- GaAs (F-43m), Sb on As's site at the Ga core of the 90° Shockley partial, Burgers vector 1/6⟨112⟩, line along ⟨110⟩, glide plane (111), core structure: glide set, with the double-period reconstruction, one defect per 16.0 Å of line: HSE06 on r2SCAN geometries (remark: the same calculation in r2SCAN missed its lab check in Si) defect–dislocation interaction energy at defect charge q = 0, with attraction counted as positive 0.41 eV